DFT results

We ran r2SCAN+rVV10 on a surface Ti atom (bonded to 6 O; 3.6 Å below the surface's top heavy atom; one of 4 alike) of hydroxylated tetragonal SrTiO3(001), SrO-ended, with 3.3 OH that bridge two Sr and 3.3 lattice OH per nm² (remark: the real surface's full reconstruction is left out; the surface is metastable, as it has a lower form) and found that its minimum bond distance r_min(Ti–O) is 1.93 Å and its Ti-O bond length (max) is 2.09 Å. We ran r2SCAN+rVV10 on a Ti atom (bonded to 4 O, and to N of the surface) of intact adsorbed Ti(OiPr)4 on (0001) surface of β-Si₃N₄ with NH₂ and NH coverages of 6.0 and 6.0 nm⁻² (adsorbed at an areal density of 0.67/nm²) and found that its minimum bond distance r_min(Ti–O) is 1.83 Å, its Ti-O bond length (max) is 1.86 Å, its bond length between adsorbate Ti and surface N is 2.39 Å and its z coordinate relative to the highest non-hydrogen atom of the slab without adsorbate is 2.4 Å.